Computed values

Task: estimate the PW91 result for GeSc2Se2Te2 in Imm2, No. 44 (pressurized to 3 GPa) (remark: doubtful: so small a gap may close between the k-points).
Answer: theoretical band gap 0.03 eV

Task: estimate the PBE+D3(BJ) result for Mo2S2SeTe in P3m1, No. 156.
Answer: theoretical band gap 0.44 eV

Q: What does HSE06+SOC give for InLiCl2 in R-3m, No. 166 (pressurized to 9 GPa)?
A: The theoretical band gap is 0.96 eV.

Q: What does r2SCAN give for Nb2TiZrN4 in R3m, No. 160 (under biaxial strain of +1% in the (0001) plane)?
A: The theoretical band gap is 0.00 eV.